- Zr2V4Co3C3 [C2/c]: r2SCAN ω_p 1.43 eV, root-mean-square Fermi velocity 1.51 ×10⁵ m/s, electrical resistivity times electron MFP 38.4 ×10⁻¹⁶ Ω m², minimum plasma energy ħω_p 1.13 eV, maximum plasma frequency 1.68 eV, ρλ product along the best axis 28.5 ×10⁻¹⁶ Ω m²
- Ba3AsP2 [P-62m]: HSE06 calculated band-gap energy 1.26 eV
- Mn2Pd4GaSn [R-3m]: r2SCAN unscreened intraband plasma energy 5.84 eV, lowest principal unscreened plasma frequency 5.37 eV, position of the lowest plasmon resonance 13.11 eV, plasmonic FOM (−Re ε/Im ε) at 633 nm 0.59, solar absorptance α_s (opaque) 36 %, visible transmittance T_vis at a film thickness of 10 nm 48 %
- K2Pu3O8(SeO3)2 [P-1]: r2SCAN+U number of electrons in occupied 3p states per K atom 6.0, occupied K 3p band center relative to the valence band maximum -11.67 eV, number of electrons in occupied 6d states per Pu atom 1.6, occupied Pu 6d band center relative to the valence band maximum -3.72 eV, number of electrons in occupied 5f states per Pu atom 4.8, occupied Pu 5f band center relative to the valence band maximum -2.05 eV